Calculated properties

CdMg2Zn2O5 (space group C2)
functional: SCAN
remark: doubtful: it includes the strain energy of another functional's geometry
formation enthalpy: -2.1 eV per atom

Cs2K2OsO4 (space group C2/m)
functional: GGA-PBEsol
formation enthalpy: -1.3 eV per atom

monoclinic Ga3In3S2Te4 (space group Cm, #8), atomically thin sheet, 1 layer
functional: rVV10
formation enthalpy: -0.3 eV per atom

In2GaAs2Sb (space group P-3m1)
functional: r²SCAN
formation enthalpy: -0.1 eV per atom

orthorhombic Sn4Cu4Pd3Ni5 (space group Pmmm, #47)
functional: MS1
remark: doubtful: it includes the strain energy of another functional's geometry
formation enthalpy: -0.2 eV per atom

monoclinic Bi2SO6 (space group C2/c, #15)
functional: MACE-MPA-0 (machine-learned potential)
formation enthalpy: -1.6 eV per atom

cubic InIrY4 (space group F-43m, #216)
functional: mBEEF
remark: doubtful: it includes the strain energy of another functional's geometry
formation enthalpy: -0.6 eV per atom

orthorhombic TaTiZrGe2 (space group Cmmm, #65)
functional: GGA-PBEsol
formation enthalpy: -0.7 eV per atom

monoclinic niobium diarsenide (space group C2/m, #12)
functional: SCAN
remark: doubtful: it includes the strain energy of another functional's geometry
formation enthalpy: -0.6 eV per atom

rhombohedral Ga2PdSr (space group R-3m, #166)
functional: r²SCAN-L
remark: doubtful: it includes the strain energy of another functional's geometry
formation enthalpy: -0.6 eV per atom

monoclinic MoTaS4 (space group Pc, #7), atomically thin sheet, 1 layer
functional: r²SCAN+D3(BJ)
formation enthalpy: -1.1 eV per atom

rhombohedral Ga8Pd6Mg (space group R-3, #148)
functional: GGA-PBEsol
formation enthalpy: -0.6 eV per atom

rhombohedral V2CGe (space group R3m, #160)
functional: vdW-DF2
remark: doubtful: it includes the strain energy of another functional's geometry
formation enthalpy: -0.3 eV per atom

tetragonal Ga2Zr2Hf (space group P4/mbm, #127)
functional: HSE
remark: doubtful: it includes the strain energy of another functional's geometry
formation enthalpy: -0.6 eV per atom

monoclinic Ni9Nb5Ti (space group Cm, #8)
functional: GGA-PBEsol
formation enthalpy: -0.2 eV per atom

triclinic Mo2W2Ta3 (space group P-1, #2)
functional: r²SCAN
formation enthalpy: -0.1 eV per atom

orthorhombic In4PdSr (space group Cmcm, #63)
functional: HSE
formation enthalpy: -0.6 eV per atom

tetragonal Pb5S3Se2 (space group I4/mmm, #139)
functional: rev-vdW-DF2
remark: doubtful: it includes the strain energy of another functional's geometry
formation enthalpy: -0.7 eV per atom

ZrMn6Ge6 (space group P6/mmm)
functional: GGA-PBEsol
formation enthalpy: -0.4 eV per atom

orthorhombic PbPd2 (space group Pnma, #62)
functional: r²SCAN
remark: doubtful: it includes the strain energy of another functional's geometry
formation enthalpy: -0.3 eV per atom

tetragonal Cu4Ni (space group I4/m, #87)
functional: r²SCAN
formation enthalpy: 0.0 eV per atom

hexagonal LaSiO3F (space group P-62m, #189)
functional: SevenNet-l3i5 (machine-learned potential)
formation enthalpy: -3.1 eV per atom

orthorhombic InZn5Zr6 (space group Immm, #71)
functional: GGA-PBEsol
formation enthalpy: -0.3 eV per atom

tetragonal Co8Rh (space group I4/mmm, #139)
functional: r²SCAN
formation enthalpy: 0.0 eV per atom